formula & symmetry & case & theory & remark & result \\
\hline
Cd5Zn5S8Se2 & Cm & neutral Se vacancy (site 1 of 2), 40-atom cell & DSH & - & computed largest spacing between adjacent energy levels near the Fermi level 2.452 eV; computed energy separation between the highest filled and lowest empty states 2.452 eV \\
thallium palladium mercury chloride Tl2PdHg2Cl8 & C2/m & Cd-on-Tl substitution (CdTl), 1 in 4 & r2SCANh & doubtful: a hybrid seldom loses a moment, so this one has probably kept a false state from its start & computed largest spacing between adjacent energy levels near the Fermi level 0.933 eV; computed energy separation between the highest filled and lowest empty states 0.000 eV; total spin moment per cell 0.001 Bohr magnetons; maximum local spin moment 0.373 Bohr magnetons \\
Cu2HgGeS2Se2 & C2 & I substituting for Se, 1 in 8 & HSE & - & computed largest spacing between adjacent energy levels near the Fermi level 0.617 eV; computed energy separation between the highest filled and lowest empty states 0.000 eV \\
rubidium platinum selenide RbPt2Se3 & R-3m & - & DD-r2SCANH & - & computed largest spacing between adjacent energy levels near the Fermi level 1.800 eV; computed energy separation between the highest filled and lowest empty states 1.800 eV \\